DFT results

Q: What does PBEsol+D3 give for a (10-10)-oriented surface of wurtzite GaN (5.5 Å film)?
A: The theoretical bandgap energy is 1.8 eV.
In the lab, bulk GaN (2H, P63mc) shows a band gap of 3.4 eV.

Task: estimate the DFT (PBEsol) result for Y2TaNbO8 [P1].
Answer: density ρ 6.837 g/cc, mean nearest-neighbour distance 2.026 angstrom, unit cell dimension a 5.146 angstrom, lattice parameter b 5.178 angstrom, lattice constant c 5.334 angstrom and mean nearest-neighbour (NN) distance of niobium for a coordination number of 7 2.062 angstrom

Task: estimate the WC result for O replacing C (next to 6 Ta) in Ta3Hf2C5 [I4/mmm] (10% O).
Answer: mean density of states in a window of roughly ±0.4 eV centred on EF 0.323 states/eV per atom

Q: What does WC give for Ge2SSe [P21/m]?
A: The electron effective mass is 0.23 m0.

Task: estimate the DFT (PBE) result for a (010)-oriented surface of FeNiB2 [P21/m] (6.0 Å film) (remark: doubtful: it includes the strain energy of another functional's geometry).
Answer: surface energy per unit area 3.1 J/m2

Task: estimate the DFT (PBE) result for Zn replacing Al (site 3 of 6) in Al3N2P [P3m1] (1 in 18).
Answer: unit cell dimension a 3.332 angstrom, lattice constant c 16.89 angstrom, average nearest-neighbor distance at the 3-coordinate dopant site 2.137 angstrom and ΔV/V (per-atom volumes) 0.256 %

Task: estimate the PET-OMat-S+D3(BJ) (machine-learned potential) result for Sb6Se2Te7 [C2/m].
Answer: ΔEf -0.2 eV/atom

Q: What does DFT (PBE) give for S substituting for Te (next to 2 Hf and 1 Te) in a sheet of HfTe5 (3.33% S)?
A: The out-of-plane distance between the outermost atoms is 5.344 angstrom, the average nearest-neighbor distance at the 3-coordinate dopant site is 2.569 angstrom and the change in the in-plane area per atom is -0.400 %.